1. MoP [P-6m2], (11-20) surface, WC-type structure, 16.2 Å slab, relaxed in the 1×1 cell, cut between atomic planes 1.62 Å apart, with Mo and P outermost on both sides: r2SCAN (remark: r2SCAN probably overstates the clean faces' magnetism; may depend on the slab's thickness) work function Φ 4.48 eV
2. titanium mononitride (TiN) [#225], crystal surface cut parallel to the (7 11 9) plane, bulk-terminated steps on N-terminated (111) terraces, second most stable edge termination in PBEsol at chemical potentials midway between the elemental limits, lowest-coordinated atom N (CN = 2), stoichiometric: PBEsol (remark: not checked against measurements) work function Φ 6.62 eV
3. moly disilicide (MoSi₂) [#139], cleavage fracture on a (001) plane decorated with Fe_Mo substitutional defects, C11b structure, Fe sheet of 2.44 nm⁻² or 1 per 4 primitive surface cells, uncharged cell, fracture plane between atomic layers spaced 1.33 Å, Si outermost on each face, relaxed cleaved surface carrying the Fe: r2SCAN work function Φ (of the face with Fe) 4.69 eV
4. Au(111) at +3% biaxial strain: r²SCAN+rVV10 work function Φ 5.10 eV